First-principles data

Nb$_2$CuCS$_2$ [P3m1, no. 156] was studied in r2SCAN, where its wavenumber of the lowest-lying optical phonon at the Brillouin zone centre (negative if imaginary) equals 94.32 cm⁻¹.
In$_3$GaAlSb$_5$ [Imm2, no. 44] was studied in PET-OMAD-S (machine-learned potential), where its wavenumber of the lowest-lying optical phonon at the Brillouin zone centre (negative if imaginary) equals 37.65 cm⁻¹, its lattice thermal conductivity at 300 K, averaged over x, y and z equals 7.648 W/m-K and its direction-averaged lattice contribution to the thermal conductivity at 300 K with every element isotopically pure equals 7.690 W/m-K.
KAgC2 [P4/mmm] (-0.75% biaxial strain in the (110) plane) was studied in PBEsol, where its wavenumber of the lowest-lying optical phonon at the Brillouin zone centre (negative if imaginary) equals 63.08 cm⁻¹.
Within SevenNet-l3i5 (machine-learned potential), LiSi2As3 [Imm2] is found to have a wavenumber of the lowest-lying optical phonon at the Brillouin zone centre (negative if imaginary) of 63.48 cm⁻¹.
Within HSE06, MgHfIrGa [F-43m] is found to have a wavenumber of the lowest-lying optical phonon at the Brillouin zone centre (negative if imaginary) of 93.43 cm⁻¹.
Within PBEsol, LaLu$_3$O$_6$ [Pmn2$_1$, no. 31] ((100)-plane biaxial strain: -1%) is found to have a wavenumber of the lowest-lying optical phonon at the Brillouin zone centre (negative if imaginary) of 51.34 cm⁻¹, a one-third of the trace of the high-frequency dielectric tensor of 5.080 and a mean long-wavelength refractive index of 2.254.
Within PBEsol, YIrRh$_2$C [P4/mmm, no. 123] is found to have a wavenumber of the lowest-lying optical phonon at the Brillouin zone centre (negative if imaginary) of 87.30 cm⁻¹.
SnSi$_5$ [P2/m, no. 10] was studied in LDA, where its wavenumber of the lowest-lying optical phonon at the Brillouin zone centre (negative if imaginary) equals 60.67 cm⁻¹.
Within PBEsol, Mn2OsSi [Pmmm] (+1.2% biaxial strain in the (100) plane) (remark: doubtful) is found to have a wavenumber of the lowest-lying optical phonon at the Brillouin zone centre (negative if imaginary) of 121.4 cm⁻¹.
LuTaP$_2$ [P6$_3$/mmc, no. 194] was studied in HISS, where its wavenumber of the lowest-lying optical phonon at the Brillouin zone centre (negative if imaginary) equals 74.37 cm⁻¹.
Within r2SCAN, Al$_5$P$_3$AsSb [R3m, no. 160] is found to have a wavenumber of the lowest-lying optical phonon at the Brillouin zone centre (negative if imaginary) of 51.99 cm⁻¹ and a κ$_{lat}$ ⊥ c at 300 K of 42.27 W/m-K.
MoSTe [P$\bar{6}$m2, no. 187] was studied in r2SCAN+D3(BJ), where its wavenumber of the lowest-lying optical phonon at the Brillouin zone centre (negative if imaginary) equals 29.38 cm⁻¹.